Simulation summary

| crystal | symmetry | system | theory | result |
|---|---|---|---|---|
| Mn2CoNiGe2 | P-6m2 | -0.5% biaxial strain in the (0001) plane | PBEsol | out-of-plane strain ε⊥ for the (0001) orientation 0.308 % |
| Co1 Mo1 Si1 | F-43m, cubic | -2% (001) biaxial strain | PBEsol | crystal density 7.492 g/cm^3; mean NN distance 2.362 Å; shortest bond length from Co to its first coordination sphere 2.362 Å; longest Co–X distance (X = first-shell neighbor) 2.362 Å; out-of-plane strain ε⊥ for the (001) orientation 2.065 % |